Formula	Symmetry	Theory	Hull distance [meV/atom]	D_calc [g/cm^3]
NiCr2O6	P-1	r2SCAN+U	108	4.10